Computed values

face-centered cubic Co, (111) surface, film 16.2 angstroms in thickness; r²SCAN; work function: 5.1 eV; vs measured: Co (fcc, Fm-3m): work function = 5 eV
rock-salt HfC in Fm-3m, #225, (110) surface, film 9.9 angstroms in thickness; WC; work function: 3.6 eV; vs measured: HfC (Fm-3m): work function = 3.3 eV (approximate value)
MoReS4 in Cm, sheet, 1 layer; PBE+D3(BJ); work function: 4.5 eV
Ti2Mo5 in C2/m, (100) surface, 9.8 Å film; GGA-PBE; work function: 3.8 eV
4H-Ag, (0001) surface, film 7.0 angstroms in thickness; revPBE; work function: 4.4 eV; vs measured: Ag (Fm-3m): work function = 4.3 eV (approximate)
WTa in Cmmm, #65, (100) surface, film 12.8 angstroms in thickness; GGA-PBEsol; work function: 4.1 eV
CoNi2Si6 in Immm, #71, (100) surface, film 7.6 angstroms in thickness; r²SCAN; work function: 5.0 eV
FeSi-type RuSi in P213, (001) surface, 7.0 Å film; GGA-PBEsol; work function: 4.8 eV